DFT results

The recoil ejection of ZnCl from the surface of initially bare wurtzite ZnO(10-10), then modified (O replaced by 2 Cl: 4.5 per nm²) (kick along the outward normal to the group ZnCl as a whole with ligands that it shared with its neighbours, which has 1 Zn-O, 2 Zn-Cl and 1 Cl-Zn bonds to the surface and whose Zn lies 1.23 Å below the highest atom, 1.34 nm² cell at 0 K, one trajectory after a recoil of 9.182 eV, the departing fragment being the kicked atoms with any ligands that hung on them, less any that have broken away) was studied in r²SCAN molecular dynamics (remark: may be off, as the trajectory didn't conserve energy well), where its restoring force on the departing fragment at 13.92 fs equals 1.94 eV/Å, its restoring force on the departing fragment at 25.36 fs equals 1.63 eV/Å, its restoring force on the departing fragment at 39.53 fs equals 1.56 eV/Å, its restoring force on the departing fragment at 54.44 fs equals 1.91 eV/Å, its restoring force on the departing fragment at 70.87 fs equals 2.20 eV/Å and its restoring force on the departing fragment at 88.06 fs equals 2.49 eV/Å.
The recoil ejection of HfF from the surface of F-exchanged hydroxylated monoclinic HfO2(-111) slab with 2.3 terminal and 2.3 bridging OH nm⁻² and 3.1 F nm⁻² in place of OH (kick along the outward normal to the group HfF as a whole with ligands that it shared with its neighbours, which has 6 Hf-O and 1 F-Hf bonds to the surface and whose Hf lies 2.66 Å below the highest atom, 1.31 nm² cell at 0 K, one trajectory after a recoil of 22.49 eV, the departing fragment being the kicked atoms with any ligands that hung on them, less any that have broken away) was studied in r²SCAN molecular dynamics (remark: may be off, as the trajectory didn't conserve energy well), where its restoring force on the departing fragment at 100.3 fs equals 3.74 eV/Å, its restoring force on the departing fragment at 121.3 fs equals 3.66 eV/Å, its restoring force on the departing fragment at 145.3 fs equals 1.93 eV/Å, its restoring force on the departing fragment at 173.8 fs equals -0.40 eV/Å, its restoring force on the departing fragment at 200.8 fs equals 0.39 eV/Å and its restoring force on the departing fragment at 229.3 fs equals 0.26 eV/Å.